Si0.5Ge0.5(100), with OH on each dimer's Si and H on its Ge, on alternate sides of the row, etch step (*Ge)(*GeH)(*Si)Si(OH) + HBr(g) → (*Ge)(*GeH)SiBr(OH) + *SiH (HBr breaking the Si-Si back bond), at the Si that starts bonded to O at 1.66, Si at 2.36, Ge at 2.40 and Ge at 2.47 Å, whose 2.36 Å bond breaks, 1.22 nm² cell by HSE06-D3(BJ)//r²SCAN+rVV10 (remark: not checked against measurements; one random arrangement of the alloy; other bonds change too) => reaction energy from separated reactants to product -0.63 eV
amorphous Al2O3 with 7.2 OH per nm², reaction [C2H5O]* + Mo(cht)(CO)3 → [C2H5O]Mo(cht)(CO)2* + CO (Mo(cht)(CO)3 = tricarbonyl(cycloheptatriene)molybdenum) at a full inhibitor layer of ethanol (bound by EtOH + OH* → C2H5O* + H2O; 5.4 per nm²), 1.11 nm² cell by optB88-vdW//r²SCAN+rVV10 (remark: not checked against measurements; one patch of a glass that a learned potential made; the separated products may be too high; the slab has a lower form) => ΔE_r for non-interacting reactants going to non-interacting products 1.31 eV
the reaction RuO(Me-amd)* → RuO* + Me-amd* on Ru(10-15), Me-amd: N,N'-dimethylacetamidinate by rev-vdW-DF2 (remark: this method puts whole depositions too far uphill) => reaction energy E_rxn, non-interacting separate adsorbates -0.33 eV
CH₃N(C)CH₂CN(CH₃)CH₃* + O* → CH₃N(C)CH₂CN(CH₂)CH₃* + OH* step on the (111) surface of Ni by optB88-vdW//rev-vdW-DF2 (remark: not checked against measurements) => reaction energy E_rxn, non-interacting separate adsorbates 0.18 eV